a free-standing (011) slab of polar orthorhombic (Pca21) HfO2 with 12 cation layers (polar axis c, bare) was studied in LDA on r2SCAN+rVV10 geometries (remark: not checked against measurements; it may have no barrier to the lower form; only metastable), where its E_vac at the face with positive polarisation charge referenced to E_vac at the face with negative polarisation charge equals -3.16 eV.